Computed values

Task: estimate the r²SCAN result for Sc₂Hf₃Zr₃N₈ (Fmmm, orthorhombic).
Answer: mean bond length at the Hf site for 6-fold coordination 2.256 angstrom

Q: What does GGA-PBEsol give for TaRhCoZn (F4̄3m, cubic)?
A: The min. optical phonon freq. at Γ (imag. as negative) is 171.1 cm-1.

Task: estimate the r²SCAN result for a neutral missing In atom (site 2 of 3) in In₂GaN₃ (P4̄m2, tetragonal) (periodic cell with 48 atoms).
Answer: net spin magnetisation per cell 3 μB and max. atomic spin moment m_s 0.718 μB

Task: estimate the r2SCAN+D3(BJ) result for a substitutional Y impurity at the Sn site in 2H-tin disulfide (P3̄m1, trigonal) (1-in-9 replacement).
Answer: unit-cell parameter a 3.709 angstrom, lattice parameter c 5.754 angstrom, doped-site bond distance d_avg, averaged over the 6 nearest neighbours 2.713 angstrom and relative change in volume per atom -0.689 %

Q: What does HSE give for NiSbAs (Pmn2₁, orthorhombic)?
A: The density of states N(E) averaged over approximately E_F ± 0.4 eV is 0.315 states/eV per atom.

Q: What does r2SCAN+SOC give for the (100) surface of BaAu2GaAl (P4/nmm) (4.6 Å film)?
A: The work function Φ is 3.3 eV.

Task: estimate the PET-OMat-S (machine-learned potential) result for Hf₄NiPd₇Sn₄ (P4̄3m, cubic).
Answer: V/N 18 Å³/atom

Q: What does HSE give for a substitutional Au impurity at the Mg site in MgCuP (P6₃/mmc, hexagonal) (1-in-24 replacement)?
A: The density of states N(E) averaged over approximately E_F ± 0.4 eV is 0.066 states/eV per atom.

Task: estimate the r²SCAN result for a substitutional Ag impurity at the Sr site in BaSrTiS₄ (P2₁/m, monoclinic) (1-in-4 replacement).
Answer: unit-cell parameter a 6.729 angstrom, lattice parameter b 6.888 angstrom, lattice parameter c 8.675 angstrom, doped-site bond distance d_avg, averaged over the 6 nearest neighbours 2.744 angstrom and relative change in volume per atom -0.445 %

Task: estimate the r²SCAN result for a film, in (010) orientation, of TiNb₃Ga₂ (film thickness ~13 Å, plane indexed on the ordered lattice, In replacing the outermost Ga atoms).
Answer: work function Φ 4.5 eV

Task: estimate the r²SCAN result for CrPd₄(110) surface (I4/m, tetragonal) (film thickness 8.6 Å) (remark: not the ground state).
Answer: work function Φ 4.7 eV

Task: estimate the r²SCAN result for Ni3PtCu12 (Im-3m).
Answer: formation energy 0.0 eV/atom